With rev-vdW-DF2+SOC, we obtain for hexagonal GaCuMn (space group P6_3/mmc, hexagonal) a density of states within about 0.2 eV of the Fermi level of 0.582 states/eV per atom, a largest spin moment on one atom of 2.805 μB and a largest orbital moment on one atom, in size of 0.007 μB.